Simulation summary

[GGA-PBE] Mg2SnGeO6 (R3): mean electron mass = 0.30 electron masses
[LDA] GeSi9 (R3m, #160), -1.5% biaxial strain in the (0001) plane (remark: doubtful: the gap is so narrow that the bands may be inverted): mean electron mass = 0.26 electron masses
[GGA-PBE] LaLuAl2O6 (I-42m, #121): mean electron mass = 0.64 electron masses
[MS2] Sc2Se2Te (R3m, #160): mean electron mass = 0.45 electron masses
[GGA-PBE] GaAl3O6 (Pm): mean electron mass = 0.33 electron masses
[GGA-PBE] CdZnS2 (R3m, #160) (remark: doubtful: the differences between the cells may be largely numerical noise or rounding): mean electron mass = 0.14 electron masses
[GLLB-SC] Ga3AlO6 (Cm): mean electron mass = 0.33 electron masses
[PBE+D3] SnGeN2 (Ima2, #46), +1% biaxial strain in the (001) plane (remark: doubtful: the differences between the cells may be largely numerical noise or rounding): mean electron mass = 0.27 electron masses
[GGA-PBE] GeC2O6 (C222, #21): mean electron mass = 0.75 electron masses
[GGA-PBEsol] SrAu2Se4 (I41/a): mean electron mass = 0.63 electron masses
[GGA-PBEsol] LaBiAl2O6 (P4/mmm) (remark: doubtful): mean electron mass = 0.46 electron masses
[rev-vdW-DF2] TlScSe2 (R-3m, #166) (remark: doubtful): mean electron mass = 0.83 electron masses